[PW91] WSTe (P-3m1, no. 164) (remark: doubtful: it includes the strain energy of another functional's geometry): heat of formation = -0.4 eV/atom
[GGA-PBEsol] ordered CuBr0.25Cl0.75 (P-43m, no. 215): heat of formation = -0.4 eV/atom
[GGA-PBEsol] TiSiC2 (P63mc, no. 186), neutral interstitial H atom, 32-atom cell (remark: doubtful): net spin magnetic moment per cell = 0.009 μ_B, maximum local spin moment = 0.001 μ_B
[rVV10] PbSnO2 (Pmm2), sheet, 1 layer: cleavage energy Ecl = 0.5 J m⁻²
[GGA-PBEsol] FeB-type TiSi, neutral native Ti interstitial, 32-atom cell: near-Fermi-level density of states (DOS, window half-width ≈ 0.4 eV) = 0.515 states/eV per atom
[GGA-PBEsol] MgZn3S3Se (Cm), (010) surface, 7.8 Å film: electron affinity = 3.5 eV
[r2SCAN meta-GGA] (11-20)-oriented ScAuSi surface (P-6m2, no. 187), 8.4 Å film: average nearest-neighbor distance = 2.589 Å, slab thickness between the outermost nuclei = 6.434 Å, minimum atomic pair distance r_min = 2.465 Å
[HSE06 hybrid DFT] (100)-oriented Ga3AsSb2 surface (Imm2, no. 44), 8.4 Å film: E_vac − E_VBM = 5.1 eV